Computed values

We ran DFT-r2SCAN on La3In2 (112) in Immm, #71 and found that its specific surface energy is 0.80 J/m^2.

We ran DFT-PBEsol on Ta4Ni3 (10-11) in P6/mmm, #191 (without spin polarization) and found that its specific surface energy is 2.79 J/m^2.

When Sr4Zr3TiO12 (100) in I4mm, #107 is calculated with r2SCAN+rVV10, the specific surface energy is 1.32 J/m^2.

We ran DFT-r2SCAN on Cu5SiO4 (100) in P21/c, #14 and found that its specific surface energy is 0.67 J/m^2.

We ran DFT-r2SCAN on Ba2Sb2O7 (121) in Imma, #74 (remark: may be polar) and found that its specific surface energy is 1.23 J/m^2.

When SbAsSe3 (101) in Pnma, #62 is calculated with DFT-r2SCAN, the specific surface energy is 0.14 J/m^2.

We ran r2SCAN+rVV10 on cesium zirconate (100) in Cmcm, #63 and found that its specific surface energy is 0.46 J/m^2.

We ran DFT-PBEsol on SrAg9Zn2 (211) in I41/amd, #141 and found that its specific surface energy is 1.00 J/m^2.

When Zn2TeSe (112) in P-4m2, #115 is calculated with r2SCAN+rVV10, the specific surface energy is 0.46 J/m^2.

We ran r2SCAN+rVV10 on YIr2Si (11-24) in P63/mmc, #194 and found that its specific surface energy is 2.18 J/m^2.

When NdCu4Ag (211) in F-43m, #216 is calculated with DFT-r2SCAN, the specific surface energy is 1.43 J/m^2.

When the (103) surface of ZrNbGe in Pnma is calculated with DFT-r2SCAN, the specific surface energy is 2.23 J/m^2.

We ran r2SCAN+rVV10 on Ta6ReAu (110) in Pm-3, #200 and found that its specific surface energy is 3.49 J/m^2.

When the (021) surface of Ca15SnGe16O48 in Cm is calculated with DFT-r2SCAN, the specific surface energy is 1.28 J/m^2.

When CdI2-type magnesium chloride (0001) is calculated with r2SCAN+rVV10, the specific surface energy is 0.10 J/m^2.

When the (001) surface of PrCo2Ge2 in I4/mmm (no spin) is calculated with DFT-r2SCAN, the specific surface energy is 1.35 J/m^2.

We ran r2SCAN+rVV10 on the (111) surface of Hf2Ge in I4/mcm and found that its specific surface energy is 2.43 J/m^2.

When Zr4TiN5 (001) in I4/m, #87 is calculated with DFT-r2SCAN, the specific surface energy is 1.52 J/m^2.

We ran DFT-r2SCAN on the (20-23) surface of hP12-WB2 in P63/mmc and found that its specific surface energy is 2.54 J/m^2.

We ran DFT-r2SCAN on perovskite lanthanum rhodate (121) and found that its specific surface energy is 1.52 J/m^2.

We ran r2SCAN+rVV10 on Ag16Sn7WTe8S16 (100) in Fmm2, #42 and found that its specific surface energy is 0.56 J/m^2.

When spinel zinc gallate (100) is calculated with DFT-PBEsol (remark: may be polar), the specific surface energy is 1.69 J/m^2.

When the (10-10) surface of La7RhTi8Sb8O48 in P312 is calculated with DFT-r2SCAN (remark: may be polar), the specific surface energy is 1.51 J/m^2.

We ran DFT-r2SCAN on C14 FeBe2 (11-22) in P63/mmc, #194 and found that its specific surface energy is 2.94 J/m^2.

We ran r2SCAN+rVV10 on the (100) surface of La3ScO in Pm-3m and found that its specific surface energy is 1.05 J/m^2.

When L12 TaRh3 (111) in Pm-3m, #221 is calculated with DFT-PBEsol, the specific surface energy is 2.76 J/m^2.

When Ti4TaO8 (20-1) in C2/m, #12 is calculated with r2SCAN+U+rVV10, the specific surface energy is 0.87 J/m^2.

We ran r2SCAN+rVV10 on Mg2CdZnS4 (102) in I-42m, #121 and found that its specific surface energy is 0.70 J/m^2.

We ran r2SCAN+rVV10 on the (112) surface of InAlSb2 in P-4m2 and found that its specific surface energy is 0.64 J/m^2.

We ran DFT-r2SCAN on TiVRe2 (210) in Fm-3m, #225 and found that its specific surface energy is 3.52 J/m^2.

We ran r2SCAN+rVV10 on Y3GaC (221) in Pm-3m, #221 and found that its specific surface energy is 1.60 J/m^2.

When AgZnGaS3 (310) in C2221, #20 is calculated with DFT-r2SCAN, the specific surface energy is 0.46 J/m^2.